DFT results

NiScLiSi [F-43m, #216] was studied in WC, where its volume equals 13.0 Å³ per atom.
GaAl5P3Sb3 [Pmm2] was studied in DFT-PBEsol, where its formation energy equals -0.29 eV per atom.
Within r2SCAN+D4, In3Ga2P4Sb [R3m] is found to have a formation energy of -0.30 eV per atom.
Within DFT-PBEsol, Y4C2SbAs [P-6m2] is found to have a formation energy of -0.75 eV per atom.
Within N12, IrCaB [P-6m2, #187] is found to have a resistivity times mean free path, ρλ (in the basal plane) of 11.35 10⁻¹⁶ Ω m², a resistivity times mean free path, ρλ (along c) of 30.98 10⁻¹⁶ Ω m², a Poisson's ratio (Hill average) of 0.352, a longitudinal speed of sound in a polycrystal of 4.601 km/s, a transverse speed of sound in a polycrystal of 2.201 km/s and an elastic Debye temperature of 290.4 K.
Within DFT-r2SCAN, InKRb2I2Br2 [P2/m, #10] is found to have an electron effective mass of 0.53 electron masses.
Within HISS, Al6P2AsSb3 [P3m1, #156] is found to have a calculated band gap of 1.26 eV.
Within rVV10, MnNiPdO6 [P312] (remark: without LO-TO splitting) is found to have a highest zone-center phonon of 568 cm⁻¹.
Within DFT-HSE06, InZnAsSe [R3m, #160] is found to have a calculated band gap of 0.97 eV.
CsNCO [R3m, #160] was studied in WC, where its volume equals 26.7 Å³ per atom.
Within DFT-r2SCAN, Al3PAsSb [Cm] (at 1 GPa) (remark: without LO-TO splitting) is found to have a highest zone-center phonon of 425 cm⁻¹.
HgCoC4N4Se3S [P1, #1] was studied in DFT-PBEsol (remark: without LO-TO splitting), where its highest zone-center phonon equals 2118 cm⁻¹.
Within DFT (LDA), Sc2TeSeH2 [P-6m2, #187] is found to have a hole mass (harmonic mean over directions) of 0.079 m_e.
Ba3As2P4N8O6 [P-1] (+1.2% uniaxial strain along [001]) was studied in DFT-r2SCAN, where its calculated smallest direct gap equals 4.263 eV.
Within DD-r2SCANH, ScYRb2Se4 [P2/m, #10] (+2.4% axial strain in the [001] direction) is found to have a calculated smallest direct gap of 3.079 eV.
Within r2SCAN+D3(BJ), tetrachlorotitanium [I-42m, #121] is found to have a calculated band gap of 3.55 eV.
Within DFT-PBEsol, GaAl3Sb3As [R3m] is found to have a bulk modulus of 56 GPa.
Within DFT-PBEsol, LiAgSe [Cmme] is found to have a transverse speed of sound in a polycrystal of 1.129 km/s and an elastic Debye temperature of 137.9 K.
CaGa2O4 [P21] was studied in DFT-HSE06 (remark: doubtful), where its hole mass (harmonic mean over directions) equals 1.844 m_e.
Within DFT-PBEsol, Ga2Pb6Ca3Sr [R3m, #160] (at the lattice parameters of SrCa3Mg6Ga2) (remark: doubtful) is found to have a density of states within about 0.4 eV of the Fermi level of 0.464 states/eV per atom.
Ru2CoAl4 [R-3m] (+2% uniaxial strain along [11-20]) was studied in DFT-PBEsol, where its lowest optical phonon at the zone centre (negative if imaginary) equals 94.06 cm⁻¹.
Zn2SnMgO4 [Pmm2, #25] was studied in rVV10, where its volume equals 14.4 Å³ per atom.
Ca2MgAl6C6 [P-31m] was studied in WC, where its calculated band gap equals 1.12 eV.
Rh5Zn [Cmmm] was studied in PET-OMAD-S (machine-learned potential), where its lowest optical phonon at the zone centre (negative if imaginary) equals 136.1 cm⁻¹.
PdNiCo4Sc6 [I4/mmm, #139] was studied in DFT-r2SCAN, where its magnetic moment equals 0.15 μB per atom.
Al4NAsSb2 [R3m] was studied in DFT-HSE06, where its formation energy equals -0.18 eV per atom.
AlZnAu2Mg [P3m1, #156] was studied in DFT-HSE06, where its density of states within about 0.2 eV of the Fermi level equals 0.228 states/eV per atom.
Within DFT-r2SCAN, Bi2SeO6 [Ccce, #68] (remark: without LO-TO splitting) is found to have a highest zone-center phonon of 859 cm⁻¹.
Within GW (G0W0 from r2SCAN), BaSrCdF6 [Imm2] is found to have a calculated band gap of 7.95 eV.
Within PET-MAD-S 1.6 (machine-learned potential), SnCsCl2Br [Cm, #8] (remark: without LO-TO splitting) is found to have a highest zone-center phonon of 87 cm⁻¹.
hexagonal ditungsten trinitride was studied in HSE06+D3(BJ), where its calculated band gap equals 0.00 eV.
wurtzite GaN [P63mc] (-2.4% uniaxial strain along [1-100]) was studied in PET-MAD-S 1.6 (machine-learned potential), where its energy relative to the unstrained cell equals 6.122 meV/atom and its uniaxial stress, positive in tension equals -7.093 GPa.